Simulation summary

Formula  Space group  Case  observed  Functional  Remark  Result
InFe3O6  R3  +1% biaxial strain in the (0001) plane  -  SevenNet-l3i5 (machine-learned potential)  -  volume per atom 11.3 Å^3/atom
CaTiO2Se  No. 38  -  -  CHGNet 0.3.0 (machine-learned potential)  -  volume per atom 16.9 Å^3/atom
ZrGeN2  No. 123  -  -  GGA-PBEsol  without LO-TO splitting  highest-frequency Γ mode without LO–TO splitting 457 cm^-1
Mg4Ag3Au  No. 229  biaxially strained by -1.5% in the (001) plane  -  GGA-PBEsol  doubtful: the k-mesh, or the interpolation on it, may be too coarse  E_strain 2.359 meV atom⁻¹; mean in-plane stress (negative in compression) -0.942 GPa
Fe2O3  No. 167  -  Fe2O3 (α, R-3c): ordered moment = 4.9 μB (for Fe)  GGA-PBE  -  D(E) averaged from about 0.2 eV below to about 0.2 eV above EF 0.784 states/eV per atom; spin polarisation in the vicinity of the Fermi level -99.32 %; maximum local spin moment 0.863 μB
rock-salt CrN  Fm-3m  on the lattice of VN  -  GGA-PBE  -  magnetic moment per atom 1.21 Bohr magnetons per atom
Ti2CrN3  No. 164  -  -  WC  -  magnetic moment per atom 0.32 Bohr magnetons per atom
ZrNbSi2  No. 47  -  -  r²SCAN  -  ΔEf -0.42 eV/atom
SnSi3O8  P2/m  +1.6% biaxial strain in the (001) plane  -  GGA-PBEsol  -  unit-cell parameter a 4.379 Å; lattice parameter b 2.862 Å; c-axis lattice parameter 8.637 Å; ρ_calc 5.078 g/cm3; mean NN distance 1.814 Å; smallest first-neighbour distance of silicon 1.781 Å
LaNi3  R-3m  at 12 GPa  -  GGA-PBE  doubtful  D(E) averaged from about 0.4 eV below to about 0.4 eV above EF 0.746 states/eV per atom
ordered PtPdGe0.5Si1.5  No. 6  biaxially strained by -3% in the (001) plane  -  SCAN  -  D(E) averaged from about 0.2 eV below to about 0.2 eV above EF 0.266 states/eV per atom
ordered AgGaSe0.5S1.5  No. 1  biaxially strained by +2.4% in the (001) plane  -  GGA-PBEsol  -  E_strain 6.571 meV atom⁻¹; mean in-plane stress (negative in compression) 2.103 GPa
Pt3Zn3Sn2  Pmm2  -1% uniaxial strain along [100]  -  r²SCAN  -  longest center-to-vertex distance in the Sn coordination polyhedron 3.020 Å; average transverse strain 0.429 %
WTiO4  No. 65  -  -  LAK  -  D(E) averaged from about 0.2 eV below to about 0.2 eV above EF 0.584 states/eV per atom
MoSSe  -  two-dimensional structure, in-plane strain: +2%, biaxial  -  GGA-PBEsol  doubtful  ionization energy 5.95 eV
CaCdCo4O8  No. 216  biaxially strained by +2% in the (001) plane  -  GGA-PBE  -  E_strain 2.847 meV atom⁻¹; mean in-plane stress (negative in compression) 2.235 GPa
InAlO3  P63/mmc  +0.5% biaxial strain in the (0001) plane  -  GGA-PBEsol  without LO-TO splitting  highest-frequency Γ mode without LO–TO splitting 763 cm^-1
ordered In0.5Ga0.5N  No. 156  -  -  GFN1-xTB (tight binding)  -  volume per atom 15.0 Å^3/atom
NaBaZrTaO6  No. 216  -  -  optB88-vdW  doubtful  hole effective mass (harmonic mean over directions) 1.510 m₀
smithsonite (ZnCO3)  No. 167  biaxially strained by -3% in the (10-10) plane  -  GW (G0W0@PBE)  -  theoretical E_gap 6.11 eV
ZnRh2O4  No. 227  -  -  GGA-PBEsol  -  min. optical phonon freq. at Γ (imag. as negative) 164.4 cm^-1; optical anisotropy Δn (ne − no) 0.000
ordered Ti0.5Hf0.5O2  No. 216  biaxially strained by +0.5% in the (001) plane  -  r²SCAN  -  E_strain 0.244 meV atom⁻¹; mean in-plane stress (negative in compression) 0.297 GPa
ordered NbWSe2.5Te1.5  No. 156  -  -  rev-vdW-DF2  -  D(E) averaged from about 0.4 eV below to about 0.4 eV above EF 0.428 states/eV per atom
ordered Si0.5Ge2.5Sb4  No. 6  -  -  r²SCAN  -  mean Sb-site bond distance (CN = 3) 2.703 Å
B2 GdMg  No. 221  -  -  r²SCAN  doubtful  D(E) averaged from about 0.2 eV below to about 0.2 eV above EF 0.668 states/eV per atom; spin polarisation in the vicinity of the Fermi level -0.46 %
Si2SeCTe5  No. 156  -  -  SevenNet-0 (machine-learned potential)  doubtful: it includes the strain energy of another functional's geometry  ΔEf 0.58 eV/atom
fluorite-type CoSi2  Fm-3m  +3% uniaxial strain along [110], other dimensions held  -  GGA-PBE  -  D(E) averaged from about 0.2 eV below to about 0.2 eV above EF 0.344 states/eV per atom; mean Fermi velocity ⟨vF⟩ 7.334 10⁵ m/s
ScIn2GaN4  P3m1  -2.4% biaxial strain in the (0001) plane  -  HSE  -  theoretical smallest direct gap 1.855 eV
In3Al3PAs5  P3m1  -  -  r²SCAN  -  ΘD (elastic) 319.1 K
CuMn2SbSe4  No. 8  -  -  GGA-PBEsol  -  magnetic moment per atom 0.00 Bohr magnetons per atom
Cd2SO  No. 123  -  -  r²SCAN  -  ΔEf -0.79 eV/atom
ordered W0.25Mo0.75S0.5Se1.5  No. 8  (100) biaxial strain, ε∥ = -4.5%, ε⊥ = 0  -  PET-MAD-S 1.6+D3(BJ) (machine-learned potential)  -  E_strain 60.23 meV atom⁻¹; mean in-plane stress (negative in compression) -11.32 GPa